First-principles data

r²SCAN predicts that scandium mononitride (ScN) (space group Fm-3m, No. 225) (under uniaxial tension along [111], all other stress components relaxed) (remark: past the first instability in r2SCAN) has a stored elastic energy at 10% elongation of 144.0 meV per atom, a stored elastic energy at 12.5% elongation of 221.9 meV per atom, a stored elastic energy at 15% elongation of 314.2 meV per atom, a stored elastic energy at 17.5% elongation of 419.8 meV per atom, a stored elastic energy at 20% elongation of 537.3 meV per atom and a stored elastic energy at 22.5% elongation of 665.2 meV per atom.
r²SCAN predicts that silicon dioxide (SiO₂) (space group P4₁2₁2, No. 92) (α-cristobalite type, uniaxial-stress tension in the [100] direction, remaining stresses relaxed) has a stored elastic energy at 32.5% elongation of 501.9 meV per atom, a stored elastic energy at 35% elongation of 588.1 meV per atom, a stored elastic energy at 36.7% elongation of 648.8 meV per atom, a stored elastic energy at 37.1% elongation of 665.4 meV per atom, a stored elastic energy at 37.5% elongation of 679.1 meV per atom and a stored elastic energy at 38.1% elongation of 701.6 meV per atom.
r²SCAN predicts that tantalum mononitride (TaN) (space group P-6m2, No. 187) (structure type WC, shear plane (11-20), shear direction [0001], other σ_ij = 0) (remark: past the first instability in r2SCAN) has a deformation energy (17.5% strain in shear) of 228.1 meV per atom, a deformation energy (21% strain in shear) of 311.6 meV per atom, a deformation energy (24.5% strain in shear) of 398.8 meV per atom and a deformation energy (28% strain in shear) of 485.4 meV per atom.